HSE06-D3(BJ)//r²SCAN+rVV10 run on amorphous SiO2 film surface with an areal OH density of 4.1/nm², pyridine adsorbed, supercell area of 1.45 nm² (remark: not checked against measurements; one patch of a glass that a learned potential made; the slab has a lower form) finished: E_ads of the molecule (negative = bound) = -1.28 eV